Computed values

RuCoNiAl3 (#99), on the lattice of RuIrNiAl3 / SCAN / net magnetic moment μ 0.1 μB per atom
FeCo2 (#160), +1.5% biaxial strain in the (10-10) plane / GGA-PBEsol / net magnetic moment μ 1.9 μB per atom
Nd2PdO4 (#139) / r²SCAN / net magnetic moment μ 0.9 μB per atom
SrCu3Cr4O12 (Im-3) / r²SCAN / net magnetic moment μ 0.2 μB per atom
RuBi2FeO6 (C2/m) / LDA+U / net magnetic moment μ 0.5 μB per atom
CuIn2SnO6 (#187), at 5 GPa / r2SCAN+rVV10 / net magnetic moment μ 0.1 μB per atom
CdNi2P2O8 (#70) / r²SCAN / net magnetic moment μ 0.0 μB per atom
brucite-type H2NiO2, -0.75% biaxial strain in the (0001) plane / rev-vdW-DF2 / net magnetic moment μ 0.4 μB per atom
RuFeBr6, freestanding sheet, +0.8% biaxial strain in its plane / HSE (remark: doubtful) / net magnetic moment μ 0.5 μB per atom
La2CrAlO6 (R-3) / GGA-PBE / net magnetic moment μ 0.3 μB per atom
VSn2 (#181) / GGA-PBE / net magnetic moment μ 0.2 μB per atom
rock-salt CrN (Fm-3m) / GGA-PBEsol (remark: not the ground state) / net magnetic moment μ 1.2 μB per atom
BaFe2PbO6 (#123), -1.6% biaxial strain in the (001) plane / RPBE / net magnetic moment μ 0.7 μB per atom
CoAu2Cu3 (#10), +1% biaxial strain in the (001) plane / GGA-PBE / net magnetic moment μ 0.3 μB per atom
Ca2VNbO6 (P21/m) / r²SCAN / net magnetic moment μ 0.0 μB per atom
barium manganite (BaMnO3) (#160) / PBE+U / net magnetic moment μ 0.2 μB per atom